DFT results

formula	space group	case	method	remark	result
Zn7Rh	No. 225	-	PET-OMat-S (machine-learned potential)	-	lowest optical-branch frequency at the BZ center (negative for an imaginary mode) 88.67 1/cm
GaAlS2Se	Cm	-	rSCAN	doubtful: it includes the strain energy of another functional's geometry	E_f -0.98 eV/atom
MgCd4S2Se3	No. 44	under biaxial strain of -1.5% in the (001) plane	DFT-PBEsol	doubtful	mean high-frequency relative permittivity 6.601; zero-frequency electronic refractive index (directional average) 2.569
VNi2Si2	No. 139	-	HSE12s	-	electronic density of states near the Fermi level (within about 0.2 eV) 0.270 states/eV per atom; spin polarisation of the electronic states near the Fermi level -27.99 %; largest atomic spin magnetic moment 1.925 μB
RuAl2	No. 139	-	r2SCAN-L	-	atomic volume 13.7 Å³/atom
Mg3Zn4Se7	No. 160	-	PET-OMat-S (machine-learned potential)	-	bulk modulus B 50 GPa
MgLaAg2Ga2	No. 164	-	r2SCAN+D3(BJ)	-	E_f -0.40 eV/atom
Cs4KCuO2S	No. 123	-	MACE-MPA-0+D3(BJ) (machine-learned potential)	-	elastic stiffness constant C44 5.09 GPa; Poisson's ratio (Voigt–Reuss–Hill average) 0.328; isotropic aggregate V_P 3.075 km s⁻¹; speed of sound (shear waves, polycrystal) 1.555 km s⁻¹; θ_D from elastic constants 161.2 K